Calculated properties

| Compound | Space group | measured | Method | Calculated energy band gap [eV] |
|---|---|---|---|---|
| α-Si₃Ta₅ | I4/mcm | band gap 0 eV (metallic, no gap) | HSE06 | 0.0 |
| monoclinic ordered KI₁.₅Br₀.₅ | C2/m | - | PBEsol | 1.8 |